Simulation summary

LaCrOS2 [Pnma, #62] / r2SCAN meta-GGA / quadrupole coupling size (Cr) 15.2 MHz / highest NQR line (Cr) 7.70 MHz / field gradient Vzz (O) 3.66 ×10²¹ V/m² / field gradient's asymmetry (O) 0.37 / quadrupole coupling size (O) 2.26 MHz / highest NQR line (O) 0.662 MHz